Simulation summary

ωB97M-V//ωB97X-D3(BJ) run on gaseous LaPhCl2, name: dichloro(phenyl)lanthanum (remark: not checked against measurements) finished: vertical ionization energy = 8.95 eV, adiabatic ionization energy (the cation is rearranged) = 7.48 eV, vertical electron affinity = 0.93 eV, adiabatic electron affinity (the anion is rearranged) = 1.07 eV, anion vertical detachment energy (the anion is rearranged) = 1.28 eV
r²SCAN ΔSCF run on monoclinic zirconia, lanthanum–silicon defect pair (La(Zr)–Si(Zr)), charge -1, atom: O with 3 Zr at 2.04 to 2.16 Å, 3.2 Å from the defect (remark: such values missed their lab check) finished: core-level O 1s binding-energy shift (relative to the same site in the perfect crystal) = -1.06 eV, core-level O 1s binding-energy shift (relative to the mean over O's sites in the perfect crystal) = -0.84 eV, initial-state part of the O 1s shift (relative to the same site in the perfect crystal) = -0.99 eV, final-state (screening) part of the O 1s shift (relative to the same site in the perfect crystal) = -0.07 eV
RPBE on r²SCAN geometries run on La-for-Ru substitution in amorphous Ru50Zr50, mean across local environments, one per site (remark: not checked against measurements; a learned potential made the glass) finished: substitution energy (against bulk La and bulk Ru) = 1.85 eV
PBE0-D3(BJ)//ωB97X-D3(BJ) run on gas-phase dissociative ionization e⁻ + NiMe2(tmeda) → NiMe2⁺ + tmeda + 2 e⁻, tmeda: tetramethylethylenediamine (remark: not checked against measurements) finished: thermochemical threshold energy at 0 K = 9.25 eV